DFT results

r²SCAN+rVV10 gives the etch step (*Ge)2(*GeH)Si(OH) + HF(g) → (*Ge)(*GeH)SiF(OH) + *GeH (HF breaking the Si-Ge back bond) on (100)-oriented Si0.5Ge0.5 with every surface dimer passivated as Si–OH and Ge–H, on alternate sides of the dimer row (Si center, neighbors before reaction O (1.66 Å), Ge (2.38 Å), Ge (2.39 Å) and Ge (2.46 Å), scission of the 2.38 Å bond, 1.22 nm² cell) (remark: one random arrangement of the alloy) a Si-F distance at the transition state (a bond that the reaction forms) of 2.08 Å, a Ge-H distance at the transition state (a bond that the reaction forms) of 1.74 Å, a fluorine–hydrogen separation in the transition state for the bond that breaks of 1.33 angstrom, a silicon–germanium separation in the transition state for the bond that breaks of 2.73 angstrom and a transition-state imaginary frequency ν‡ (lower limit) of 790 cm^-1.

r²SCAN+rVV10 predicts that the etch step (*O)SiF3 + HF(g) → *OH + SiF4(g) (HF breaking the last Si-O back bond, with a neighbouring group of the surface as the proton's relay; once the site has reacted with 2 HF) on amorphous SiO2 with 1.4 free OH per nm² (at the Si that starts bonded to F at 1.56, F at 1.57, F at 1.58 and O at 1.59 Å, whose 1.59 Å bond breaks, 1.45 nm² cell) (remark: one patch of a glass that a learned potential made; one site of one small amorphous model; the saddle covers only a later part of the step; the surface is metastable, as it has a lower form) has a Si-F distance at the transition state (a bond that the reaction forms) of 1.59 Å, an O-H distance at the TS (shorter of the two bonds formed) of 0.97 angstrom, a transition-state O-H distance, longer of the two bonds made of 1.36 angstrom, a fluorine–hydrogen separation in the transition state for the bond that breaks of 4.51 angstrom, an oxygen–hydrogen separation in the transition state for the bond that breaks of 1.18 angstrom and a silicon–oxygen separation in the transition state for the bond that breaks of 1.87 angstrom.